Q: What does r²SCAN give for Mo2NiB2 in P4/mbm?
A: The reflectivity for light of wavelength 450 nm is 54 %, the reflectivity for light of wavelength 550 nm is 53 %, the reflectivity for light of wavelength 633 nm is 57 % and the reflectivity for light of wavelength 650 nm is 59 %.

Task: estimate the r²SCAN result for CaCu$_9$Al$_4$ in I4/mcm, no. 140.
Answer: absolute value of the nuclear quadrupole coupling constant of aluminum 5.37 MHz and position of the highest-frequency peak in the aluminum NQR spectrum 1.60 MHz

Task: estimate the HSE result for SeS2 in P1.
Answer: calculated electronic band gap 2.44 eV

Task: estimate the r²SCAN result for YFe$_6$As$_4$ in P$\bar{6}$m2, no. 187.
Answer: largest sphere-integrated spin magnetic moment 2.79 μ_B